| Formula | Symmetry | Theory | Remark | Mixing energy relative to In5Ga3P3Sb5 and In5Al3P3Sb5 in the Pm structure [meV atom⁻¹] |
|---|---|---|---|---|
| monoclinic ordered In0.625Al0.25Ga0.125P0.375Sb0.625 | Pm | r2SCAN0 | doubtful: it includes the strain energy of another functional's geometry | 0.001 |